Relaxed structures from a DFT study of interstitial Ni at the 30° Shockley partial in Ge (Fd-3m)

They can include metastable forms and reference structures, such as a clean host or a free molecule. Learned potentials proposed many of the starting structures, and made any amorphous part.

The defect in the dipole's cell (Ge576Ni), relaxed in r2SCAN:
577
Lattice="21.4749 -19.7064 0.976 20.3655 19.7064 -0.8394 0 0 16.0607" pbc="T T T"
Ge 12.511 9.424 -0.338
Ge 28.767 10.257 -0.28
Ge 17.222 6.147 -0.163
Ge 26.491 6.964 -0.19
Ge 26.469 9.414 -0.198
Ge 14.85 10.239 -0.218
Ge 14.876 12.712 -0.19
Ge 21.939 2.861 -0.053
Ge 17.277 3.688 -0.094
Ge 24.242 3.687 -0.081
Ge 24.185 6.141 -0.136
Ge 19.544 6.961 -0.134
Ge 19.523 9.419 -0.15
Ge 21.843 10.236 -0.146
Ge 21.85 12.694 -0.116
Ge 17.218 13.521 -0.127
Ge 24.166 13.515 -0.143
Ge 17.281 15.983 -0.059
Ge 24.205 15.972 -0.076
Ge 19.624 16.811 -0.025
Ge 19.743 -0.415 0.086
Ge 15.198 0.407 0.073
Ge 22.041 0.406 0.063
Ge 12.933 -0.427 0.153
Ge 12.967 -2.898 0.286
Ge 26.881 -2.863 0.265
Ge 29.304 -6.966 0.425
Ge 10.744 -6.299 0.46
Ge 31.634 -6.121 0.529
Ge 10.738 -3.893 0.459
Ge 31.602 -3.637 0.472
Ge 8.406 -7.019 0.584
Ge 6.141 -2.893 0.702
Ge 6.205 -0.407 0.879
Ge 33.945 -2.927 0.957
Ge 3.95 0.43 0.979
Ge 41.324 -0.425 1.121
Ge 39.051 0.424 1.181
Ge 4.232 2.888 1.204
Ge 6.601 3.689 1.283
Ge 34.241 -0.373 1.433
Ge 6.644 6.156 1.369
Ge 34.543 3.788 1.524
Ge 34.576 6.224 1.551
Ge 8.994 6.94 1.581
Ge 11.343 10.267 1.641
Ge 32.238 3.015 1.728
Ge 13.71 6.138 1.746
Ge 29.952 7.016 1.675
Ge 29.938 9.454 1.696
Ge 9.6 -0.651 1.794
Ge 11.433 2.812 1.754
Ge 13.753 3.672 1.832
Ge 27.663 6.157 1.806
Ge 16.038 6.961 1.827
Ge 16.026 9.425 1.805
Ge 25.311 10.229 1.819
Ge 25.311 12.679 1.844
Ge 18.456 2.863 1.937
Ge 25.414 2.867 1.927
Ge 20.768 3.682 1.942
Ge 27.707 3.702 1.861
Ge 20.711 6.138 1.883
Ge 23.023 6.957 1.872
Ge 23 9.411 1.858
Ge 18.356 10.24 1.854
Ge 18.372 12.702 1.885
Ge 20.699 13.519 1.902
Ge 30.085 -0.391 2.022
Ge 25.548 0.411 2.018
Ge 20.752 15.978 1.976
Ge 23.076 16.808 1.957
Ge 16.285 -0.418 2.134
Ge 23.249 -0.416 2.06
Ge 11.748 0.385 2.134
Ge 18.584 0.409 2.091
Ge 18.768 -16.81 2.2
Ge 21.089 -15.981 2.173
Ge 21.137 -13.523 2.249
Ge 21.062 -3.688 2.208
Ge 16.418 -2.874 2.225
Ge 23.374 -2.87 2.212
Ge 16.522 -12.681 2.31
Ge 23.462 -12.706 2.265
Ge 16.521 -10.232 2.334
Ge 23.475 -10.244 2.297
Ge 18.832 -9.416 2.293
Ge 25.804 -9.432 2.344
Ge 18.808 -6.962 2.28
Ge 25.789 -6.968 2.324
Ge 14.168 -6.162 2.347
Ge 21.12 -6.144 2.268
Ge 14.125 -3.708 2.291
Ge 28.063 -3.679 2.324
Ge 28.116 -6.146 2.405
Ge 9.58 -3.008 2.433
Ge 30.379 -2.821 2.407
Ge 32.222 0.664 2.376
Ge 30.487 -10.28 2.511
Ge 11.891 -9.456 2.458
Ge 11.877 -7.018 2.481
Ge 32.835 -6.953 2.572
Ge 7.252 -6.215 2.612
Ge 7.276 -3.776 2.655
Ge 35.188 -6.168 2.786
Ge 7.58 0.377 2.803
Ge 35.257 -3.701 2.888
Ge 37.621 -2.888 2.937
Ge 2.843 -0.426 2.984
Ge 0.564 0.418 3.049
Ge 37.909 -0.432 3.168
Ge 35.65 0.393 3.297
Ge 7.799 2.825 3.272
Ge 35.696 2.883 3.458
Ge 10.173 6.081 3.625
Ge 33.421 7.024 3.577
Ge 10.171 3.585 3.687
Ge 31.089 3.898 3.704
Ge 31.084 6.303 3.699
Ge 12.509 6.938 3.726
Ge 12.512 9.422 3.679
Ge 28.784 10.241 3.735
Ge 26.502 6.969 3.823
Ge 26.475 9.42 3.816
Ge 14.85 10.237 3.802
Ge 14.87 12.708 3.832
Ge 14.948 2.855 3.884
Ge 28.864 2.893 3.869
Ge 17.27 3.68 3.923
Ge 24.25 3.685 3.932
Ge 17.216 6.139 3.852
Ge 24.196 6.141 3.877
Ge 19.538 6.957 3.881
Ge 19.522 9.417 3.863
Ge 21.843 10.236 3.869
Ge 21.857 12.695 3.897
Ge 17.21 13.519 3.897
Ge 24.177 13.515 3.87
Ge 24.226 15.974 3.934
Ge 28.897 0.42 4.002
Ge 21.947 2.863 3.96
Ge 17.265 15.981 3.979
Ge 19.605 16.809 3.999
Ge 19.791 -0.412 4.088
Ge 26.632 -0.413 4.082
Ge 15.073 0.403 4.122
Ge 22.09 0.409 4.065
Ge 22.22 -16.815 4.173
Ge 17.631 -15.976 4.23
Ge 24.559 -15.985 4.196
Ge 17.59 -3.693 4.232
Ge 24.547 -3.695 4.248
Ge 19.891 -2.867 4.204
Ge 12.766 -0.454 4.232
Ge 17.667 -13.519 4.296
Ge 24.617 -13.524 4.276
Ge 19.983 -12.699 4.267
Ge 26.956 -12.714 4.342
Ge 19.988 -10.241 4.297
Ge 22.307 -9.425 4.3
Ge 15.341 -6.968 4.342
Ge 22.285 -6.967 4.286
Ge 24.606 -6.153 4.314
Ge 17.646 -6.146 4.288
Ge 12.969 -2.901 4.309
Ge 26.858 -2.862 4.29
Ge 13.062 -10.254 4.437
Ge 26.98 -10.244 4.366
Ge 15.363 -9.417 4.352
Ge 29.326 -6.948 4.438
Ge 29.32 -9.432 4.488
Ge 10.696 -6.17 4.485
Ge 31.665 -6.096 4.538
Ge 10.681 -3.708 4.491
Ge 31.678 -3.602 4.47
Ge 8.403 -7.019 4.601
Ge 6.185 -2.923 4.708
Ge 6.406 -0.457 4.826
Ge 34.066 -2.85 4.873
Ge 4.106 0.409 4.945
Ge 32.306 0.646 4.933
Ge 41.23 -0.425 5.173
Ge 38.943 0.417 5.248
Ge 4.254 2.879 5.207
Ge 34.444 -0.42 5.272
Ge 6.615 3.681 5.277
Ge 6.654 6.151 5.373
Ge 34.582 3.78 5.484
Ge 32.285 2.997 5.607
Ge 34.588 6.217 5.553
Ge 9 6.94 5.59
Ge 29.946 7.025 5.745
Ge 29.937 9.46 5.741
Ge 11.342 10.271 5.656
Ge 11.402 2.794 5.784
Ge 13.699 6.124 5.766
Ge 27.656 6.16 5.829
Ge 16.032 6.947 5.843
Ge 16.026 9.411 5.818
Ge 25.309 10.225 5.835
Ge 30.261 -0.363 5.928
Ge 13.736 3.653 5.852
Ge 27.699 3.706 5.872
Ge 20.712 6.139 5.895
Ge 23.025 6.956 5.883
Ge 22.998 9.409 5.872
Ge 18.356 10.232 5.868
Ge 18.377 12.694 5.897
Ge 25.305 12.674 5.866
Ge 20.704 13.517 5.913
Ge 18.461 2.865 5.95
Ge 25.407 2.869 5.952
Ge 20.771 3.683 5.955
Ge 20.762 15.977 5.983
Ge 23.087 16.809 5.962
Ge 16.323 -0.419 6.099
Ge 23.219 -0.417 6.11
Ge 18.612 0.411 6.073
Ge 25.508 0.414 6.085
Ge 18.751 -16.815 6.22
Ge 21.077 -15.983 6.196
Ge 21.056 -3.69 6.227
Ge 16.422 -2.875 6.232
Ge 23.365 -2.871 6.232
Ge 21.13 -13.523 6.268
Ge 16.527 -12.68 6.318
Ge 23.456 -12.701 6.283
Ge 16.522 -10.231 6.349
Ge 23.476 -10.239 6.312
Ge 18.832 -9.416 6.31
Ge 18.805 -6.962 6.3
Ge 25.799 -6.959 6.337
Ge 21.116 -6.145 6.287
Ge 14.132 -3.711 6.313
Ge 28.095 -3.661 6.327
Ge 11.575 0.358 6.257
Ge 11.891 -9.458 6.448
Ge 25.807 -9.425 6.361
Ge 11.882 -7.022 6.445
Ge 14.174 -6.164 6.355
Ge 28.131 -6.133 6.414
Ge 30.43 -2.801 6.395
Ge 30.49 -10.28 6.524
Ge 32.833 -6.949 6.59
Ge 7.245 -6.221 6.633
Ge 9.548 -2.997 6.582
Ge 7.254 -3.785 6.703
Ge 35.179 -6.16 6.806
Ge 35.219 -3.689 6.891
Ge 2.902 -0.423 6.935
Ge 7.397 0.415 6.926
Ge 37.58 -2.885 6.969
Ge 0.615 0.417 7.009
Ge 37.737 -0.415 7.239
Ge 9.531 -0.645 7.258
Ge 7.764 2.848 7.305
Ge 35.433 0.45 7.372
Ge 35.652 2.917 7.479
Ge 10.164 6.086 7.644
Ge 33.428 7.013 7.585
Ge 10.152 3.592 7.708
Ge 31.15 3.706 7.695
Ge 31.134 6.168 7.701
Ge 12.503 6.938 7.742
Ge 12.511 9.421 7.691
Ge 26.489 6.964 7.842
Ge 26.468 9.414 7.833
Ge 14.852 10.23 7.81
Ge 28.766 10.259 7.752
Ge 14.878 12.697 7.832
Ge 14.963 2.855 7.896
Ge 28.864 2.894 7.875
Ge 17.277 3.688 7.937
Ge 17.223 6.146 7.868
Ge 24.184 6.141 7.895
Ge 19.544 6.96 7.896
Ge 19.523 9.419 7.881
Ge 21.843 10.235 7.884
Ge 21.85 12.694 7.915
Ge 17.217 13.516 7.903
Ge 24.166 13.515 7.887
Ge 29.068 0.446 7.953
Ge 21.938 2.862 7.977
Ge 24.24 3.688 7.95
Ge 17.281 15.978 7.978
Ge 24.207 15.972 7.953
Ge 19.622 16.809 8.006
Ge 19.742 -0.415 8.117
Ge 26.76 -0.41 8.061
Ge 15.199 0.407 8.103
Ge 22.039 0.406 8.094
Ge 22.233 -16.816 8.18
Ge 17.611 -15.982 8.249
Ge 24.571 -15.988 8.2
Ge 19.882 -2.87 8.222
Ge 12.934 -0.427 8.184
Ge 17.657 -13.522 8.313
Ge 24.622 -13.527 8.283
Ge 19.976 -12.702 8.284
Ge 19.989 -10.243 8.312
Ge 22.309 -9.423 8.316
Ge 22.291 -6.964 8.299
Ge 17.634 -6.147 8.306
Ge 24.613 -6.148 8.326
Ge 17.58 -3.691 8.25
Ge 24.559 -3.688 8.256
Ge 12.967 -2.898 8.317
Ge 26.88 -2.863 8.294
Ge 26.963 -12.722 8.351
Ge 26.982 -10.25 8.379
Ge 15.356 -9.425 8.367
Ge 15.329 -6.975 8.361
Ge 13.046 -10.245 8.451
Ge 29.319 -9.433 8.502
Ge 29.322 -6.948 8.454
Ge 10.743 -6.298 8.491
Ge 10.738 -3.892 8.49
Ge 31.661 -3.594 8.49
Ge 8.406 -7.018 8.616
Ge 31.657 -6.091 8.554
Ge 6.142 -2.893 8.731
Ge 34.035 -2.835 8.889
Ge 6.207 -0.407 8.906
Ge 3.953 0.43 9.004
Ge 41.295 -0.425 9.141
Ge 39.009 0.416 9.201
Ge 4.232 2.888 9.233
Ge 6.601 3.689 9.312
Ge 34.263 -0.39 9.392
Ge 6.645 6.156 9.399
Ge 34.56 3.766 9.533
Ge 34.581 6.207 9.574
Ge 8.994 6.94 9.61
Ge 32.253 3.001 9.75
Ge 29.952 7.015 9.705
Ge 29.938 9.454 9.727
Ge 11.343 10.268 9.669
Ge 9.601 -0.651 9.825
Ge 11.433 2.812 9.784
Ge 13.71 6.138 9.777
Ge 27.662 6.156 9.837
Ge 16.026 9.425 9.837
Ge 25.31 10.229 9.85
Ge 13.753 3.672 9.862
Ge 27.706 3.702 9.891
Ge 20.71 6.139 9.914
Ge 16.038 6.961 9.859
Ge 23.023 6.957 9.903
Ge 22.999 9.412 9.889
Ge 18.356 10.239 9.885
Ge 18.371 12.701 9.916
Ge 25.311 12.679 9.875
Ge 20.699 13.519 9.932
Ge 25.548 0.411 10.049
Ge 18.456 2.864 9.969
Ge 25.414 2.867 9.957
Ge 20.767 3.683 9.973
Ge 20.757 15.977 10.004
Ge 23.079 16.808 9.984
Ge 23.248 -0.416 10.09
Ge 30.089 -0.393 10.05
Ge 18.584 0.41 10.123
Ge 18.762 -16.816 10.225
Ge 21.084 -15.985 10.203
Ge 21.062 -3.689 10.239
Ge 23.374 -2.871 10.242
Ge 16.284 -0.418 10.165
Ge 11.749 0.386 10.164
Ge 21.134 -13.526 10.278
Ge 16.521 -12.684 10.337
Ge 23.46 -12.708 10.294
Ge 23.475 -10.246 10.326
Ge 18.831 -9.417 10.323
Ge 18.807 -6.963 10.309
Ge 21.12 -6.145 10.298
Ge 14.125 -3.708 10.322
Ge 28.072 -3.681 10.344
Ge 16.417 -2.873 10.256
Ge 16.52 -10.235 10.363
Ge 25.803 -9.433 10.373
Ge 25.79 -6.969 10.351
Ge 14.168 -6.162 10.377
Ge 28.117 -6.147 10.432
Ge 30.391 -2.823 10.42
Ge 32.238 0.646 10.391
Ge 30.488 -10.28 10.54
Ge 11.89 -9.455 10.487
Ge 11.877 -7.017 10.51
Ge 9.58 -3.007 10.464
Ge 32.837 -6.952 10.597
Ge 7.251 -6.213 10.643
Ge 7.275 -3.775 10.685
Ge 35.19 -6.173 10.801
Ge 7.58 0.377 10.832
Ge 35.243 -3.711 10.856
Ge 37.61 -2.901 10.971
Ge 2.841 -0.425 11.003
Ge 0.561 0.419 11.062
Ge 37.904 -0.443 11.207
Ge 35.646 0.385 11.315
Ge 7.8 2.825 11.302
Ge 35.695 2.876 11.486
Ge 33.422 7.021 11.595
Ge 10.171 3.585 11.717
Ge 31.094 3.886 11.725
Ge 10.173 6.082 11.654
Ge 31.087 6.294 11.724
Ge 12.511 9.424 11.708
Ge 12.508 6.94 11.756
Ge 26.474 9.42 11.846
Ge 14.848 10.245 11.832
Ge 28.784 10.241 11.765
Ge 14.947 2.856 11.915
Ge 28.865 2.89 11.896
Ge 17.215 6.141 11.884
Ge 24.196 6.141 11.907
Ge 19.538 6.958 11.912
Ge 26.502 6.969 11.853
Ge 19.522 9.418 11.895
Ge 21.842 10.237 11.899
Ge 14.866 12.719 11.859
Ge 21.857 12.696 11.928
Ge 17.21 13.523 11.928
Ge 24.176 13.516 11.9
Ge 28.902 0.418 12.032
Ge 21.947 2.864 11.99
Ge 17.27 3.681 11.954
Ge 24.25 3.685 11.963
Ge 17.274 15.985 12.008
Ge 24.226 15.975 11.963
Ge 19.611 16.81 12.024
Ge 19.792 -0.412 12.119
Ge 26.636 -0.414 12.109
Ge 22.09 0.409 12.096
Ge 22.219 -16.815 12.202
Ge 24.558 -15.986 12.226
Ge 19.892 -2.868 12.235
Ge 15.072 0.404 12.152
Ge 17.63 -15.978 12.257
Ge 17.665 -13.521 12.324
Ge 24.615 -13.525 12.305
Ge 19.982 -12.701 12.296
Ge 19.988 -10.242 12.327
Ge 22.307 -9.426 12.33
Ge 22.285 -6.968 12.315
Ge 24.606 -6.154 12.343
Ge 17.646 -6.147 12.318
Ge 17.59 -3.693 12.263
Ge 24.553 -3.696 12.274
Ge 12.968 -2.9 12.339
Ge 26.867 -2.864 12.313
Ge 12.765 -0.453 12.263
Ge 26.954 -12.716 12.371
Ge 26.977 -10.248 12.396
Ge 15.362 -9.418 12.38
Ge 15.341 -6.969 12.372
Ge 13.062 -10.256 12.462
Ge 29.316 -9.439 12.517
Ge 29.318 -6.958 12.466
Ge 10.696 -6.17 12.516
Ge 10.681 -3.707 12.522
Ge 31.657 -3.621 12.489
Ge 8.403 -7.018 12.632
Ge 31.652 -6.108 12.56
Ge 6.184 -2.922 12.738
Ge 34.037 -2.884 12.83
Ge 6.403 -0.456 12.854
Ge 4.102 0.409 12.97
Ge 32.308 0.638 12.955
Ge 41.252 -0.425 13.194
Ge 4.254 2.878 13.237
Ge 34.427 -0.452 13.267
Ge 38.977 0.423 13.262
Ge 6.614 3.68 13.307
Ge 6.653 6.149 13.403
Ge 34.567 3.793 13.493
Ge 32.281 2.989 13.636
Ge 34.583 6.228 13.578
Ge 8.999 6.938 13.62
Ge 11.34 10.269 13.686
Ge 11.402 2.795 13.814
Ge 13.698 6.126 13.797
Ge 29.948 7.022 13.77
Ge 16.024 9.418 13.849
Ge 29.938 9.458 13.769
Ge 13.735 3.654 13.883
Ge 27.7 3.705 13.9
Ge 20.713 6.14 13.925
Ge 27.657 6.159 13.858
Ge 16.031 6.952 13.874
Ge 23.025 6.956 13.913
Ge 22.998 9.41 13.902
Ge 18.355 10.233 13.899
Ge 25.309 10.226 13.865
Ge 18.376 12.695 13.927
Ge 25.305 12.675 13.896
Ge 20.704 13.518 13.944
Ge 30.265 -0.366 13.959
Ge 18.461 2.865 13.981
Ge 25.409 2.868 13.981
Ge 20.771 3.683 13.985
Ge 20.763 15.978 14.012
Ge 23.088 16.81 13.992
Ge 16.323 -0.419 14.129
Ge 23.221 -0.417 14.139
Ge 18.612 0.411 14.104
Ge 25.511 0.412 14.113
Ge 18.756 -16.811 14.245
Ge 21.08 -15.98 14.226
Ge 21.131 -13.521 14.297
Ge 16.527 -12.679 14.346
Ge 23.457 -12.7 14.313
Ge 23.475 -10.239 14.342
Ge 18.833 -9.415 14.34
Ge 18.806 -6.962 14.329
Ge 21.118 -6.145 14.316
Ge 14.132 -3.711 14.343
Ge 21.059 -3.69 14.256
Ge 16.423 -2.875 14.262
Ge 23.37 -2.872 14.26
Ge 11.573 0.359 14.287
Ge 16.522 -10.23 14.378
Ge 25.806 -9.426 14.391
Ge 25.796 -6.96 14.366
Ge 14.174 -6.165 14.385
Ge 28.128 -6.137 14.442
Ge 28.093 -3.664 14.357
Ge 30.427 -2.807 14.421
Ge 11.892 -9.46 14.475
Ge 11.882 -7.024 14.474
Ge 30.487 -10.283 14.555
Ge 32.815 -6.951 14.618
Ge 9.547 -2.997 14.613
Ge 7.244 -6.22 14.664
Ge 7.252 -3.784 14.734
Ge 35.162 -6.165 14.84
Ge 35.216 -3.697 14.87
Ge 37.578 -2.877 14.993
Ge 2.907 -0.422 14.965
Ge 0.624 0.419 15.039
Ge 7.392 0.415 14.957
Ge 9.529 -0.645 15.289
Ge 37.81 -0.396 15.267
Ge 7.763 2.848 15.336
Ni 34.563 -1.434 15.397
Ge 35.576 0.579 15.474
Ge 35.642 3.014 15.513
Ge 33.426 7.017 15.615
Ge 10.152 3.592 15.739
Ge 31.148 3.71 15.724
Ge 10.164 6.086 15.674
Ge 31.132 6.171 15.729
Ge 12.503 6.94 15.773
Ge 14.963 2.855 15.926
Ge 28.863 2.894 15.904
Ge 29.07 0.445 15.982
Ge 26.761 -0.41 16.091
Ge 22.235 -16.815 16.211
Ge 24.572 -15.989 16.23
Ge 17.626 -15.968 16.28
Ge 17.662 -13.511 16.344
Ge 24.621 -13.529 16.313
Ge 19.981 -12.696 16.315
Ge 19.991 -10.238 16.343
Ge 22.31 -9.421 16.347
Ge 22.292 -6.963 16.33
Ge 17.635 -6.147 16.335
Ge 17.582 -3.691 16.28
Ge 24.56 -3.687 16.287
Ge 19.884 -2.87 16.251
Ge 26.96 -12.726 16.381
Ge 26.976 -10.257 16.409
Ge 15.356 -9.425 16.397
Ge 15.329 -6.975 16.391
Ge 24.615 -6.147 16.358
Ge 13.046 -10.242 16.48
Ge 29.311 -9.445 16.533
